First-principles data

With r2SCAN meta-GGA, we obtain for ZnAu2Mg2 [P4/mbm] an EFG Vzz (Au) of 6.53 ×10²¹ V/m² and an asymmetry parameter of the electric field gradient at Au of 0.32. With r2SCAN meta-GGA, we obtain for In2IrY8 [C2/m] an EFG Vzz (Ir) of -12.2 ×10²¹ V/m², an asymmetry parameter of the electric field gradient at Ir of 0.36, a magnitude of the Ir quadrupole coupling constant of 241 MHz and a frequency of the uppermost Ir NQR line of 123 MHz. With r2SCAN+rVV10, we obtain for InCe3K4S8 [R-3m] an EFG Vzz (In) of 0.52 ×10²¹ V/m², an asymmetry parameter of the electric field gradient at In of 0.00, a magnitude of the In quadrupole coupling constant of 9.78 MHz and a frequency of the uppermost In NQR line of 1.63 MHz. With r2SCAN meta-GGA, we obtain for Ca2PtGa3 [P63/mmc] an EFG Vzz (Pt) of -0.65 ×10²¹ V/m² and an asymmetry parameter of the electric field gradient at Pt of 0.00. With r2SCAN meta-GGA, we obtain for Pt2Mo [Cmcm] an EFG Vzz (Mo) of 1.64 ×10²¹ V/m², an asymmetry parameter of the electric field gradient at Mo of 0.71 and a frequency of the uppermost Mo NQR line of 0.242 MHz. With r2SCAN meta-GGA, we obtain for IrBa [P63/mmc] an EFG Vzz (Ir) of 13.1 ×10²¹ V/m² and an asymmetry parameter of the electric field gradient at Ir of 0.00. With r2SCAN meta-GGA, we obtain for SnAuLi [P63/mmc] an EFG Vzz (Au) of 19.4 ×10²¹ V/m², an asymmetry parameter of the electric field gradient at Au of 0.00, a magnitude of the Au quadrupole coupling constant of 256 MHz and a frequency of the uppermost Au NQR line of 128 MHz. Calculations on MgCuAu2 [P4/mmm] with r2SCAN meta-GGA yield an EFG Vzz (Au) of -10.3 ×10²¹ V/m², an asymmetry parameter of the electric field gradient at Au of 0.46, a magnitude of the Au quadrupole coupling constant of 136 MHz and a frequency of the uppermost Au NQR line of 70.2 MHz. With r2SCAN meta-GGA, we obtain for PtAu4 [Cmmm] an EFG Vzz (Pt) of -1.52 ×10²¹ V/m² and an asymmetry parameter of the electric field gradient at Pt of 0.39. With r2SCAN meta-GGA, we obtain for CrPdPt2 [P4/mmm] an EFG Vzz (Cr) of 0.03 ×10²¹ V/m² and an EFG Vzz (Pt) of -6.26 ×10²¹ V/m². Calculations on PtCoY2Si4 [Amm2] with r2SCAN meta-GGA yield an EFG Vzz (Pt) of -4.58 ×10²¹ V/m² and an asymmetry parameter of the electric field gradient at Pt of 0.91. Calculations on Sn4PtPdLa2 [Pm] with r2SCAN meta-GGA yield an EFG Vzz (Pt) of -4.16 ×10²¹ V/m² and an asymmetry parameter of the electric field gradient at Pt of 0.39.